Sc2RhZn (Fm-3m) was studied in PBEsol+DMFT, where its highest long-lived on-site d-electron moment in the paramagnetic (PM) phase equals 0.050 Bohr magnetons, its largest unscreened (instantaneous) d-shell local moment equals 1.178 Bohr magnetons and its m*/m_band equals 1.020.

Within PBEsol+DMFT, KRhS2 (P-3m1) is found to have a highest long-lived on-site d-electron moment in the paramagnetic (PM) phase of 0.036 Bohr magnetons and a largest unscreened (instantaneous) d-shell local moment of 1.161 Bohr magnetons.